Calculated properties

* TmCoC in P42/mmc: DFT (r2SCAN) unscreened plasma frequency 1.07 eV, root mean square (RMS) electron velocity on the Fermi surface 1.56 ×10⁵ m/s, product of electrical resistivity ρ and carrier mean free path λ 68.9 ×10⁻¹⁶ Ω m², lowest free-carrier plasma energy 1.02 eV, maximum plasma frequency 1.10 eV, best-axis ρλ 68.7 ×10⁻¹⁶ Ω m²
* tetragonal La2Pd4Sb3P in P-4m2: hybrid DFT (HSE06) calculated band gap including spin-orbit coupling 0.00 eV
* monoclinic MnSn3Br6Cl2 in C2/m: r2SCAN+U+rVV10 Mn-site μ_spin magnitude (incl. SOC) 4.56 Bohr magnetons
* tetragonal CoCuP in P4/nmm: DFT (r2SCAN) cell volume per atom 11.8 A^3/atom
* monoclinic Cs3TlU2Se6 in C2/m: r2SCAN+rVV10 U-site μ_spin magnitude (incl. SOC) 1.83 Bohr magnetons
* orthorhombic Ti3Co4Ge4 in Immm: DFT (r2SCAN) distance between the nearest cobalt and germanium atoms 2.30 Å, distance between the nearest titanium and germanium atoms 2.69 Å
* rhombohedral SrCr3(BO3)4 in R32: r2SCAN+U Cr 3d PDOS per atom integrated over occupied states 4.0, band center ε_3d − EF of occupied Cr states -2.50 eV, B 2p PDOS per atom integrated over occupied states 1.0, band center ε_2p − EF of occupied B states -5.24 eV, O 2p PDOS per atom integrated over occupied states 5.0, band center ε_2p − EF of occupied O states -3.67 eV
* CsNaAg2Se2 in P-3m1: hybrid DFT (HSE06) calculated lowest direct bandgap 1.15 eV, calculated band gap including spin-orbit coupling 1.12 eV